First-principles data

La₂Pd₂O₅ (space group P4₂/m, No. 84), point defect In(Pd), 1/8 substitution
functional: PET-OMat-S (machine-learned potential)
substitutional energy: -0.68 eV

ordered Hf₀.₇₅Ti₀.₂₅Se₂ (space group R3̄m, No. 166)
functional: HSE06+D3
calculated VBM–CBM gap: 0.72 eV

V₂WSi₂, thin (100)-oriented layer, ~10 Å thick, indexed on the ordered crystal's axes
functional: HSE06
work function: 4.73 eV

D019 WIr₃, point defect Zn(Ir), 1/18 substitution
functional: LDA
electronic density of states near the Fermi level (within about 0.4 eV): 0.585 states/eV per atom

ThTlAuS3 (space group Cmcm)
functional: PBE0
photon energy at which the absorption coefficient reaches 10 μm⁻¹: 3.664 eV
optical reflectivity at a wavelength of 589 nm: 23.96 %
index of refraction at 589 nm: 2.918
imaginary refractive index (589 nm): 0.000
index of refraction at 193 nm: 2.454
imaginary refractive index (193 nm): 2.161

FePd₂Ni₅ (space group I4/mmm, No. 139), (100)-oriented surface, thickness t = 7.3 Å
functional: HSE06
remark: doubtful: it includes the strain energy of another functional's geometry
surface energy σ: 1.55 J m⁻²

In₂GaAs₂Sb (space group P3̄m1, No. 164), (101̄0)-oriented surface, thickness t = 3.4 Å
functional: r²SCAN
electronic density of states near the Fermi level (within about 0.2 eV): 0.568 states/eV per atom

GaAl₆P₄As₃ (space group Imm2, No. 44), point defect Ge(P) (site 2 of 2), 1/8 substitution
functional: LDA
calculated maximum bandgap in the neighbourhood of the Fermi energy: 0.825 eV
calculated gap between the highest occupied and lowest unoccupied levels: 0.000 eV

Sc₃RuGa₂Al₃ (space group P6̄2m, No. 189)
functional: HSE06
remark: doubtful: it includes the strain energy of another functional's geometry
E_f: -0.76 eV per atom

Sc₂Te, thin (100)-oriented layer, ≈8-Å-thick layer
functional: vdW-DF3-opt1
work function: 3.73 eV

MgInAl (space group P4/nmm, No. 129), (100)-oriented surface, thickness t = 10.8 Å
functional: HSE12s
remark: doubtful: it includes the strain energy of another functional's geometry
surface energy σ: 0.59 J m⁻²

BeB2C2 (space group Pmmn), neutral C vacancy (site 2 of 3), 40-atom cell
functional: r²SCAN
mean outward displacement of first-shell atoms from the defect site: -0.017 Å
maximum displacement of a host atom from its unrelaxed position: 0.083 Å

Sc₂ZrO (space group Cmmm, No. 65), (100)-oriented surface, thickness t = 7.2 Å
functional: MVS
work function: 3.73 eV

RuPtNi₂Al₄ (space group P4mm, No. 99)
functional: r2SCAN+rVV10
electronic density of states near the Fermi level (within about 0.4 eV): 0.367 states/eV per atom

TiWB₂ (space group Pmc2₁, No. 26), (010)-oriented surface, thickness t = 13.4 Å
functional: r²SCAN
work function: 4.51 eV

IrRh₈ (space group I4/mmm, No. 139), (001)-oriented surface, thickness t = 7.6 Å
functional: HSE06
electronic density of states near the Fermi level (within about 0.2 eV): 1.404 states/eV per atom